Bi12SnO20 (space group I23), (111) surface; r2SCAN; E_surf: 0.56 J/m²
YFeW₂O₈ (yttrium iron tungsten oxide) (space group P1̄); r²SCAN+U; calculated E_g: 1.36 eV
FeSi2 (space group Cmce); r2SCAN; minimum site-exchange energy of two unlike atoms: 3.73 eV
NaZnF₃ (sodium zinc fluoride) (space group Pnma); r2SCAN; optical dielectric constant calculated with r2SCAN: 2.20
FeGaTeO6 (space group P-31c); r²SCAN, quasi-harmonic to first order; average linear CTE at 300 K (r2SCAN): 7.5 10⁻⁶/K; r2SCAN average linear TEC in the range 300–1000 K: 9.0 10⁻⁶/K; average Grüneisen parameter at 300 K (r2SCAN): 1.39; isochoric temperature derivative of pressure at 300 K from r2SCAN: 3.98 MPa/K
Ba₃Sn₂S₇ (barium tin sulfide) (space group P2₁/c), K_Ba center; derived from HSE06, and from the study of a defect (r²SCAN+rVV10, against HSE06's band edges, with one trapped carrier's self-interaction removed); ΔE between dopant acceptor level E_A and nearest band edge: 0.75 eV
Sr₂Pb intermetallic (space group Pnma); HSE06; calculated E_g: 0.28 eV
CuFeO₃ (copper iron oxide) (space group R3̄), (21̄1̄3) face; r²SCAN+U+rVV10; E_surf: 1.68 J/m²